Calculated properties

According to DFT-r2SCAN, Hf2NbO6 [P21/c] has a volumetric mass density of 8.90 g/cm3, a signed distance to the hull of all other phases (positive above) of 24 meV per atom and a cohesive energy of 7.46 eV per atom.

At the r2SCAN+U level, NiCoIr2O6 [Pmn21] shows a volumetric mass density of 9.77 g/cm3, a signed distance to the hull of all other phases (positive above) of 62 meV per atom and a DOS at the Fermi level of 0.29 per eV per atom.